DFT results

4-layer GaSe slab in the AbbA/CaaC/AbbA/BaaB stacking order, stacking written from the bottom layer up, anion sites capitalized
functional: HSE06 on r²SCAN+rVV10 geometries
remark: not checked against measurements
calculated electronic band gap: 2.13 eV

hydroxylated monoclinic ZrO2(-111), with 4.5 bridging OH per nm², C atom (bonded to 2 H, N and C) of intact adsorbed (3-aminopropyl)triethoxysilane, coverage 0.75 per nm²
functional: r²SCAN ΔSCF on r²SCAN+rVV10 geometries
remark: its lab check passed, but had no case like this; a bond of the surface opens
binding energy Eb of the carbon 1s level with respect to the vacuum level of the surface without adsorbates (calibrated to one measured line): 290.58 eV